DFT results

PBEsol run on AsMn2 (P4/nmm), +3% uniaxial strain along [100], other dimensions held finished: lowest optical phonon frequency at Γ (imaginary shown as negative) = 50.19 cm^-1
PBEsol run on BiTe2Tl (R3m) finished: lowest optical phonon frequency at Γ (imaginary shown as negative) = 44.86 cm^-1, κl,avg (300 K) = 0.784 W m-1 K-1, κL (⊥ c, 300 K) = 0.774 W m-1 K-1, direction-averaged lattice contribution to the thermal conductivity at 300 K with every element isotopically pure = 0.785 W m-1 K-1
PBEsol run on CdCl6KSb (P312), -2% biaxial strain in the (0001) plane finished: lowest optical phonon frequency at Γ (imaginary shown as negative) = 33.22 cm^-1, average high-frequency dielectric constant = 3.270, mean long-wavelength refractive index = 1.808, double refraction (ne − no) = -0.189
rVV10 run on Ge2Bi2STe4 (R3m) finished: lowest optical phonon frequency at Γ (imaginary shown as negative) = 21.74 cm^-1